| Compound | Symmetry | Case | Functional | Remark | Surface energy γ [J m-2] | measured |
|---|---|---|---|---|---|---|
| Pt2Mo-type VNi2 (010) | - | 8.8 Å thick film | PBE | doubtful: it includes the strain energy of another functional's geometry | 2.87 | - |
| Ta2ZrN3 (10-10) | P-62m, #189 | 18.3 Å thick film | PBE | - | 2.79 | - |
| AlN (11-20) | - | 4.7 Å thick film | vdW-DF-C09 | - | 2.89 | - |
| MoNi (110) | P4/mmm, #123 | 5.5 Å thick film | PBEsol | - | 2.99 | - |
| Ni2Ge | Pnma | (001) surface, 3.6 Å film | SevenNet-0 (machine-learned potential) | - | 1.57 | - |
| Nb5Te4 | I4/m | (001) surface, 5.5 Å film | PET-MAD-S 1.6 (machine-learned potential) | - | 1.04 | - |
| rutile GeO2 (100) | - | 8.9 Å thick film | LDA | doubtful: it includes the strain energy of another functional's geometry | 1.33 | - |
| MoGeSi | P21/m | (010) surface, 5.1 Å film | PET-OMat-S (machine-learned potential) | - | 1.85 | - |
| Ga2NP (11-20) | P3m1, #156 | 7.0 Å thick film | PBEsol | - | 0.42 | - |
| alpha-V2O5 (010) | - | 5.8 Å thick film | MACE-MPA-0 (machine-learned potential) | - | 0.60 | - |
| WGeSi | I4mm | (100) surface, 9.8 Å film | r2SCAN+SOC | doubtful: it includes the strain energy of another functional's geometry | 2.42 | - |
| CoNiSnSi (110) | P4mm, #99 | 4.5 Å thick film | PBEsol | doubtful: it includes the strain energy of another functional's geometry | 0.98 | - |
| CoCu (11-20) | P-6m2, #187 | 7.4 Å thick film | PBE | doubtful: it includes the strain energy of another functional's geometry | 2.37 | - |
| Pb2SnS2Se (11-20) | P3m1, #156 | 8.5 Å thick film | PW91 | doubtful: it includes the strain energy of another functional's geometry | 0.21 | - |
| TiGeSi (010) | Fdd2, #43 | 4.3 Å thick film | LDA | - | 1.87 | - |
| ordered Mg0.25Zn0.75O (010) | Amm2, #38 | 3.9 Å thick film | rigid-ion Morse (force field) | doubtful: the cell's symmetry or starting geometry may have kept it from a lower structure | 3.05 | - |
| Mn3Ir (10-10) | P6_3/mmc, #194 | 8.9 Å thick film | PBEsol | doubtful: it includes the strain energy of another functional's geometry | 3.14 | - |
| SrCu2O3 (100) | Cmmm, #65 | 9.8 Å thick film | r2SCAN | - | 1.03 | - |
| YPtGa3 (100) | I-4m2, #119 | 8.1 Å thick film | MACE-MPA-0 (machine-learned potential) | - | 1.05 | - |
| ordered Mg0.5Zn0.5O (11-20) | R3m, #160 | 8.0 Å thick film | MACE-MPA-0 (machine-learned potential) | - | 1.15 | - |
| D022 TaPd3 | I4/mmm | (100) surface, 3.9 Å film | r2SCAN+rVV10 | doubtful: it includes the strain energy of another functional's geometry | 2.45 | - |
| gamma-CuTi-type ZrAg (100) | - | 6.9 Å thick film | LDA | doubtful: it includes the strain energy of another functional's geometry | 1.98 | - |
| MgHgZnTe3 | P3m1 | (11-20) surface, 11.2 Å film | PBE | - | 0.27 | - |
| FeB-type HfSi (001) | Pnma, #62 | 7.9 Å thick film | PET-OMAD-S (machine-learned potential) | - | 2.33 | - |
| NiAs-type VP | P63/mmc | (10-10) surface, 5.3 Å film | SevenNet-0 (machine-learned potential) | - | 1.26 | - |
| rutile RuO2 (001) | - | 7.7 Å thick film | vdW-DF-C09 | doubtful: it includes the strain energy of another functional's geometry | 2.34 | - |
| Y2BiO2 (100) | I4/mmm, #139 | 9.7 Å thick film | rev-vdW-DF2 | doubtful: it includes the strain energy of another functional's geometry | 1.11 | - |
| Heusler FeCo2Ge | Fm-3m | (110) surface, 6.0 Å film | PBEsol | - | 1.95 | - |
| rutile SnO2 | P42/mnm | (001) surface, 4.9 Å film | MACE-MPA-0 (machine-learned potential) | - | 1.97 | - |
| B1 ZnO (001) | - | 6.5 Å thick film | rigid-ion Morse (force field) | - | 1.01 | - |
| hcp Ni (10-10) | P6_3/mmc, #194 | 6.5 Å thick film | PBE | - | 1.96 | Ni (Fm-3m): mean surface energy 2.28 J/m² (solid-vapor surface) |
| Li4RhH4 (001) | I4/m, #87 | 8.1 Å thick film | LDA | - | 0.91 | - |